Calculated properties

| compound | symmetry | system | method | principal ¹³C hyperfine value (smallest in size) [MHz] | principal ¹³C hyperfine value (middle in size) [MHz] | principal ¹³C hyperfine value (largest in size) [MHz] | core-polarization part of the isotropic ¹³C hyperfine coupling [MHz] |
|---|---|---|---|---|---|---|---|
| C | Fd-3m | Be on C's site next to a vacancy of C, charge -1, spin 1/2, about Cs symmetry, nucleus: C with 3 C at 1.50 to 1.51 Å, with the most spin | HSE06 hybrid DFT | 173 | 173 | 348 | -66.1 |
| 3C-SiC | F-43m | P on Si's site next to a vacancy of C, 3C polytype, charge +2, spin 1/2, about C3v symmetry, nucleus: C with 4 Si at 1.88 to 1.89 Å, 4.68 Å from the atom with the most spin, mean of 3 alike | HSE06 hybrid DFT | 3.65 | 3.69 | 7.86 | -1.41 |